{"compound": "Al3Ga2Zn2", "space_group": "C2/m", "method": "r2SCAN", "colour parameter L*": 95, "a* value": 0.00, "b*": -1, "C*": 1}
{"compound": "GeIrS3", "space_group": "P2_1/m", "method": "r²SCAN+rVV10", "occupied S 3p band center relative to the Fermi level [eV]": -4.06}
{"compound": "Mn5Ru6V", "space_group": "Cmmm", "method": "r2SCAN", "spontaneous magnetization [T]": 1.21, "spin polarization ratio at the Fermi level [%]": 69}
{"compound": "MnSnS4", "space_group": "P2/m", "method": "HSE06", "computed energy gap [eV]": 0.9}
{"compound": "LaOTl", "space_group": "P4/nmm", "method": "r2SCAN", "4f-projected electron count per La site in the occupied bands": 0.2, "occupied La 4f band center relative to the Fermi level [eV]": -3.74, "2p-projected electron count per O site in the occupied bands": 4.6, "occupied O 2p band center relative to the Fermi level [eV]": -4.74}
{"compound": "K2O6PuU", "space_group": "Fm-3m", "method": "r²SCAN+U", "3p-projected electron count per K site in the occupied bands": 6.0, "centroid of the occupied K 3p PDOS (E_VBM = 0) [eV]": -12.73, "6d-projected electron count per U site in the occupied bands": 1.7, "centroid of the occupied U 6d PDOS (E_VBM = 0) [eV]": -3.78, "5f-projected electron count per U site in the occupied bands": 2.4, "centroid of the occupied U 5f PDOS (E_VBM = 0) [eV]": -2.62}
{"compound": "C6H6N2O", "space_group": "P2_1/c", "method": "r²SCAN+rVV10", "2p-projected electron count per C site in the occupied bands": 2.7, "centroid of the occupied C 2p PDOS (E_VBM = 0) [eV]": -4.86, "1s-projected electron count per H site in the occupied bands": 0.6, "centroid of the occupied H 1s PDOS (E_VBM = 0) [eV]": -6.15, "2p-projected electron count per O site in the occupied bands": 4.7, "centroid of the occupied O 2p PDOS (E_VBM = 0) [eV]": -2.95}
{"compound": "Ba2ClO3Tb", "space_group": "P4/nmm", "method": "r²SCAN shifted to the HSE06 gap", "real part of the refractive index at 589 nm with the electric field perpendicular to c": 1.89, "RI at 589 nm (along c)": 1.93}
{"compound": "Mg4InBi", "space_group": "P4/mmm", "method": "r2SCAN", "R at λ = 450 nm [%]": 60, "R at λ = 550 nm [%]": 58, "R at λ = 633 nm [%]": 53, "R at λ = 650 nm [%]": 52}
{"compound": "NSbTi2", "space_group": "P6_3/mmc", "method": "r2SCAN", "bulk resistivity times mean free path along the axis where the product is largest [×10⁻¹⁶ Ω m²]": 13.5}
{"compound": "O12Ru2Sm5", "space_group": "C2/m", "method": "r2SCAN", "enthalpy of formation [eV atom⁻¹]": -2.9}
{"compound": "SrCa(OH)2Cl2", "space_group": "P3m1", "method": "r²SCAN shifted to the HSE06 gap", "direct absorption onset at α = 1 μm⁻¹ [eV]": 6.71, "computed blueshift of the absorption onset from the bandgap [eV]": 0.02, "direct absorption onset at α = 10 μm⁻¹ [eV]": 7.61, "α_dir(589 nm) [per μm]": 0.00, "limiting efficiency of a 0.5-micrometre-thick solar cell based on the direct absorption spectrum [%]": 0.0}
{"compound": "ScHf2Sn", "space_group": "Cmcm", "method": "r2SCAN", "bulk resistivity times mean free path along the axis where the product is largest [×10⁻¹⁶ Ω m²]": 141}
{"compound": "tantalum(V) oxide", "space_group": "C2/m", "method": "r2SCAN", "bulk modulus B [GPa]": 68}
{"compound": "Ba2InO6Zr", "space_group": "P4/mmm", "method": "r2SCAN", "enthalpy of formation [eV atom⁻¹]": -2.8}
{"compound": "Ru2VIn", "space_group": "P4/mmm", "method": "r2SCAN", "ε_1 at 633 nm": 15, "imaginary permittivity ε″ at 633 nm": 37}
{"compound": "Al3Ca2Pd4", "space_group": "Cmce", "method": "r2SCAN", "4d-projected electron count per Pd site in the occupied bands": 9.4, "occupied Pd 4d band center relative to the Fermi level [eV]": -3.55, "3p-projected electron count per Al site in the occupied bands": 2.3, "occupied Al 3p band center relative to the Fermi level [eV]": -2.99}
{"compound": "Au2Ga4Y3", "space_group": "C2/m", "method": "r2SCAN", "R at λ = 450 nm [%]": 48, "R at λ = 550 nm [%]": 53, "R at λ = 633 nm [%]": 57, "R at λ = 650 nm [%]": 58}
{"compound": "Fe3S2Se4", "space_group": "Pm", "method": "r2SCAN", "effective mass of electrons at an angle of 10° to the normal of the ab plane [m_e]": 1.2, "electron m* (∥ b) [m_e]": 2.8, "electron effective mass along a direction 10° from [100] [m_e]": 7.2}
{"compound": "Ba2Li2O40P12Pb7", "space_group": "P-1", "method": "r²SCAN with spin–orbit coupling", "valence-band spin-splitting energy [meV]": 0.00, "spin-splitting coefficient α_VB [eV Å]": 0.00, "SOC-induced conduction-band spin splitting [meV]": 0.00, "spin-splitting coefficient α_CB [eV Å]": 0.00}
{"compound": "Mo5Nb6Si", "space_group": "Immm", "method": "r2SCAN", "DOS at the Fermi level [per eV per atom]": 0.56}
{"compound": "Sr2Pd3PtIn4", "space_group": "P-4m2", "method": "r2SCAN", "volume-normalised absorption cross-section of a small spherical particle in water over 400–700 nm [μm²/μm³]": 35, "volume-normalised absorption cross-section of a small spherical particle in water over 700–1350 nm [μm²/μm³]": 4.2}
{"compound": "C13H13ClN4O", "space_group": "P-1", "method": "r²SCAN+rVV10", "2p-projected electron count per N site in the occupied bands": 3.6, "centroid of the occupied N 2p PDOS (E_VBM = 0) [eV]": -4.57, "3p-projected electron count per Cl site in the occupied bands": 5.0, "centroid of the occupied Cl 3p PDOS (E_VBM = 0) [eV]": -3.66}
{"compound": "K2ScHBr6", "space_group": "P-1", "method": "r²SCAN+rVV10", "average atomic basin volume of potassium from Bader analysis [Å3]": 22.2, "average atomic basin volume of scandium from Bader analysis [Å3]": 10.3, "average atomic basin volume of hydrogen from Bader analysis [Å3]": 3.5, "average atomic basin volume of bromine from Bader analysis [Å3]": 39.7}
{"compound": "L10 NiPd", "method": "r2SCAN", "shortest Ni–Pd distance [angstrom]": 2.61}
{"compound": "Pd3Pt2Sr8", "space_group": "Cmmm", "method": "r2SCAN", "Sr 4d PDOS at E_F (states/eV/Sr atom)": 0.15, "Pd 4d PDOS at E_F (states/eV/Pd atom)": 0.027, "Pt 5d PDOS at E_F (states/eV/Pt atom)": 0.027}
{"compound": "SrCrMnP2", "space_group": "I-4m2", "method": "r2SCAN", "elastic tensor component C11 [GPa]": 139, "elastic tensor component C12 [GPa]": 15.1, "elastic tensor component C13 [GPa]": 38.8, "elastic tensor component C33 [GPa]": 76.5, "elastic tensor component C44 [GPa]": 29.3, "elastic tensor component C66 [GPa]": 41.8}
{"compound": "MnH2Cl2", "space_group": "C2/m", "method": "r²SCAN+U+rVV10 shifted to the HSE06 gap", "long-wavelength index of refraction": 1.65, "clamped-ion dielectric permittivity ε(∞)": 2.74, "refractive index at 589 nm": 1.68, "Δn(λ → ∞)": 0.062, "birefringence Δn at 589 nm": 0.066, "Abbe value": 43}
{"compound": "Ca3Ge3In2O12 garnet", "method": "r²SCAN with spin–orbit coupling", "valence-band spin-splitting energy [meV]": 0.00, "spin-splitting coefficient α_VB [eV Å]": 0.00, "SOC-induced conduction-band spin splitting [meV]": 0.00, "spin-splitting coefficient α_CB [eV Å]": 0.00}
{"compound": "AgBa2Ni2", "space_group": "Immm", "method": "r2SCAN", "bulk modulus B [GPa]": 28}
{"compound": "C12H18N2O2", "space_group": "P21/c", "method": "r²SCAN+rVV10", "V/N [Å3/atom]": 7}
{"compound": "C10H7Br3N2O", "space_group": "P-1", "method": "r²SCAN+rVV10", "DOS effective mass m_d* of the conduction band [m_e]": 7.4, "effective density of states in the conduction band at 300 K [per cm³]": 5e+20, "CB1–CB2 separation [eV]": 0.03, "effective mass of holes [m_e]": 9.2, "hole DOS effective mass [m_e]": 8.6, "valence band effective density of states N_v at 300 K [per cm³]": 6.4e+20}